First-principles data

We ran strained cells' stresses (r2SCAN+D4) on 2H-tungsten ditelluride (temperature: 600, bands: hse06, carriers: electrons, doping: 19) and found that its longitudinal elastic constant supplied to AMSET is 78 GPa. When LaIn3S6 [P21/m] is calculated with strained cells' stresses (r2SCAN), the longitudinal elastic constant supplied to AMSET is 105 GPa. We ran strained cells' stresses (r2SCAN+rVV10) on Cd2ZnAs6 [F222] (temperature: 900, bands: hse06, carriers: holes, doping: 19) and found that its longitudinal elastic constant supplied to AMSET is 84 GPa. When Tl2InGaTe4 [I-42m] (temperature: 600, bands: hse06, carriers: electrons, doping: 19) is calculated with strained cells' stresses (r2SCAN+rVV10), the longitudinal elastic constant supplied to AMSET is 49 GPa. We ran strained cells' stresses (r2SCAN+rVV10) on Cs2Pd3SnSe6 [R-3m, No. 166] (temperature: 300, bands: hse06, carriers: holes, doping: 19) and found that its longitudinal elastic constant supplied to AMSET is 48 GPa. We ran strained cells' stresses (r2SCAN+rVV10) on BaSnGeSbAs [R3m, No. 160] and found that its longitudinal elastic constant supplied to AMSET is 86 GPa. We ran strained cells' stresses (r2SCAN+rVV10) on Se3S [P3121, No. 152] (temperature: 600, bands: hse06, carriers: holes, doping: 19) and found that its longitudinal elastic constant supplied to AMSET is 33 GPa. We ran strained cells' stresses (r2SCAN+rVV10) on Au2SbAsTe2 [P21/c, No. 14] (temperature: 600, bands: hse06, carriers: electrons, doping: 19) and found that its longitudinal elastic constant supplied to AMSET is 69 GPa. We ran strained cells' stresses (r2SCAN+rVV10) on Mg7Sn2Sb2 [R-3m, No. 166] (temperature: 300, bands: hse06, carriers: electrons, doping: 19) and found that its longitudinal elastic constant supplied to AMSET is 79 GPa. When Hg2Ni3O8 [C2/m, No. 12] (temperature: 600, bands: hse06, carriers: holes, doping: 19) is calculated with strained cells' stresses (r2SCAN+U+rVV10), the longitudinal elastic constant supplied to AMSET is 225 GPa. When Ba3GaN3 [P63/m, No. 176] (temperature: 900, bands: hse06, carriers: electrons, doping: 19) is calculated with strained cells' stresses (r2SCAN), the longitudinal elastic constant supplied to AMSET is 74 GPa. We ran strained cells' stresses (r2SCAN+rVV10) on Na2MgSi [P4/nmm] and found that its longitudinal elastic constant supplied to AMSET is 66 GPa. We ran strained cells' stresses (r2SCAN) on AuInGeTe4 [I-4, No. 82] (temperature: 900, bands: hse06, carriers: electrons, doping: 19) and found that its longitudinal elastic constant supplied to AMSET is 54 GPa. When AgAuAs2Te2 [P-1, No. 2] is calculated with strained cells' stresses (r2SCAN+rVV10), the longitudinal elastic constant supplied to AMSET is 59 GPa. When BaCeAs2 [R-3m, No. 166] (temperature: 600, bands: hse06, carriers: holes, doping: 19) is calculated with strained cells' stresses (r2SCAN+rVV10), the longitudinal elastic constant supplied to AMSET is 100 GPa. When CuInTe2 (copper indium telluride) [I-42d, No. 122] (temperature: 300, bands: hse06, carriers: holes, doping: 19) is calculated with strained cells' stresses (r2SCAN+rVV10), the longitudinal elastic constant supplied to AMSET is 81 GPa.